Simulation summary

Mg3STe2 (P-3m1); DFT (PBEsol); lowest optical phonon at the zone centre (negative if imaginary) 67.21 cm⁻¹
Mg2ScTi3C2Sn2 (Fmmm); hybrid DFT (HSE06); formation energy -0.47 eV per atom
RhIr2Mg3 (P4/mmm); MACE-MPA-0 (machine-learned potential) (remark: without LO-TO splitting); highest zone-center phonon frequency 290 cm⁻¹
BaAuF5 (P-1); hybrid DFT (HSE06); calculated smallest direct gap 3.593 eV